{"formula": "triclinic CaBi₆O₄(AsO₄)₄", "sg": "P-1", "xc": "r2SCAN", "electron DOS effective mass [mₑ]": 2.6, "300 K effective density of conduction-band states NC [cm⁻³]": 1.1e+20, "energy separation between the two lowest conduction bands [eV]": 0.07, "hole mass [mₑ]": 6.4, "density of states effective mass of holes [mₑ]": 11, "Nv at 300 K [cm⁻³]": 9e+20}
{"formula": "rhombohedral ZnCr₂GeO₆", "sg": "R3", "xc": "r2SCAN+U", "electron DOS effective mass [mₑ]": 2.8, "300 K effective density of conduction-band states NC [cm⁻³]": 1.2e+20, "energy separation to the next conduction band of the same spin [eV]": 0.36, "separation between the spin-up and spin-down conduction band minima [eV]": 0.57, "hole mass [mₑ]": 7.2, "density of states effective mass of holes [mₑ]": 12}
{"formula": "orthorhombic RbTaWO₆", "sg": "Imma", "xc": "r2SCAN", "electron DOS effective mass [mₑ]": 2.1, "300 K effective density of conduction-band states NC [cm⁻³]": 7.5e+19, "energy separation between the two lowest conduction bands [eV]": 0.05, "hole mass [mₑ]": 2.2, "density of states effective mass of holes [mₑ]": 6.2, "Nv at 300 K [cm⁻³]": 3.9e+20}
{"formula": "orthorhombic SrDyAl₃O₇", "sg": "Cmm2", "xc": "r2SCAN", "electron DOS effective mass [mₑ]": 0.46, "300 K effective density of conduction-band states NC [cm⁻³]": 7.7e+18, "energy separation between the two lowest conduction bands [eV]": 1.13, "hole mass [mₑ]": 5.9, "density of states effective mass of holes [mₑ]": 8.0, "Nv at 300 K [cm⁻³]": 5.7e+20}